Simulation summary

When the ScO (112̄0) surface (R3̄m) (13.1 Å film) is calculated with TASK, the work function is 2.14 eV. When a (101̄0)-cut slab of Ni₂InGa₂ (about 11 Å thick (on the ordered crystal's own axes), with Pb for the outermost Ga) is calculated with PBEsol, the work function is 4.14 eV. We ran HSE06 on the (110) surface of In3Te (Pnma) (8.8 Å film) (remark: doubtful) and found that its work function is 3.80 eV. We ran r2SCAN on the (11-20) surface of TiTa2WN4 (P3m1) (5.8 Å film) and found that its work function is 4.42 eV. When the SrRuSi₃ (100) surface (I4mm) (6.3 Å film) is calculated with HSE06, the work function is 3.65 eV. We ran r²SCAN+D3(BJ) on the ScAg₂Zn (110) surface (P4mm) (4.7 Å film) and found that its work function is 3.92 eV. When the Ta₃VW₄ (110) surface (P4/mmm) (6.7 Å film) is calculated with r2SCAN, the work function is 4.82 eV. We ran LDA on the (110) surface of fluorite-type PtSn2 (Fm-3m) (9.1 Å film) (remark: doubtful) and found that its work function is 4.66 eV. We ran HSE06 on the (10-10) surface of Sc4Ru3Ga (R-3m) (6.5 Å film) and found that its work function is 3.50 eV. When the In₃Se₂ (101̄1) surface (R3̄m) (10.5 Å film) is calculated with r2SCAN, the work function is 4.42 eV. When the HfPtPd₂ (001) surface (Cmcm) (6.9 Å film) is calculated with r2SCAN, the work function is 5.02 eV. When the MoCo₃Ni₄ (100) surface (I4/mmm) (8.7 Å film) is calculated with HSE06 (remark: doubtful), the work function is 4.23 eV.